{"compound": "AsPd3Se", "space_group": "C2/m", "method": "r2SCAN", "atomic volume [Å³ per atom]": 17.9}
{"compound": "Al2CTi6(111) surface", "space_group": "Fm-3m", "system": "thickness t = 18.9 Å", "method": "PBEsol", "electronic DOS in a window of about ±0.2 eV centered on the Fermi energy [states/eV per atom]": 1.351, "spin polarization near the Fermi level [%]": -1.24, "largest single-site spin moment (m_max) [μB]": 0.318}
{"compound": "CuK2N6O12Pb", "space_group": "Fmmm", "system": "V(K)×, 44-atom supercell", "method": "PBEsol", "spin polarization near the Fermi level [%]": -32.27, "largest single-site spin moment (m_max) [μB]": 0.557}
{"compound": "NaCa3Bi2H", "space_group": "Immm", "method": "PET-OMat-S (machine-learned potential)", "atomic volume [Å³ per atom]": 27.2}
{"compound": "Cu3Ni4Zn(100) surface", "space_group": "I4/mmm", "system": "thickness t = 5.9 Å", "method": "PET-OMat-S (machine-learned potential)", "surface energy per unit area [J/m²]": 1.82}
{"compound": "L10 AlTi", "system": "Ag(Al), site fraction 1/16", "method": "PET-OMat-S (machine-learned potential)", "ΔE_sub [eV]": 0.84}
{"compound": "SrPtPoO6", "space_group": "P312", "system": "(11-20) surface, 10.8 Å film", "method": "PBEsol", "remark": "doubtful: the cell isn't fully relaxed", "surface energy per unit area [J/m²]": 1.27}
{"compound": "AsGaInSb", "space_group": "P1", "system": "As(In)× (site 2 of 2), 32-atom supercell", "method": "r2SCAN", "average nearest-neighbor outward relaxation at the defect site [Å]": -0.006, "maximum displacement of a host atom from its unrelaxed position [Å]": 0.165}
{"compound": "Au4SnSr", "space_group": "F-43m", "system": "Au(Sn)×, 24-atom supercell", "method": "vdW-DF3-opt1", "computed electronic gap between occupied and empty levels [eV]": 0.000}
{"compound": "C3Ge", "space_group": "P-4m2", "method": "r2SCAN", "G_H [GPa]": 242.8, "Young's modulus (Voigt–Reuss–Hill average) [GPa]": 558.0, "Hill-averaged Poisson ratio": 0.149, "speed of sound (longitudinal, polycrystalline) [km/s]": 10.60, "transverse elastic wave velocity in the polycrystal [km/s]": 6.806, "elastic-constant Debye temperature T_D [K]": 1086}
{"compound": "Cd2HgSeTe2", "space_group": "Cmc2_1", "system": "P(Se), site fraction 1/6", "method": "r2SCAN", "lattice parameter along the a axis [Å]": 13.55, "cell parameter along the b axis [Å]": 7.834, "length of lattice vector c [Å]": 7.431, "average distance from the dopant site to its 4 nearest neighbors [Å]": 2.485, "change in average atomic volume [%]": -0.959}
{"compound": "FeGeNb(001) surface", "space_group": "Pnma", "system": "thickness t = 10.5 Å", "method": "r2SCAN", "vacuum work function [eV]": 4.11}